crystal, space group, system, theory, offset ΔQ of the potential energy curve minima for charge states +1 and 0 [amu^½ Å], "largest atom displacement on changing charge state, +1/0 [Å]"
wurtzite GaN, P63mc, "interstitial H next to interstitial N, net spin 1 μB at charge +1 and 0 μB at charge 0", DD-r²SCAN, 2.21, 0.29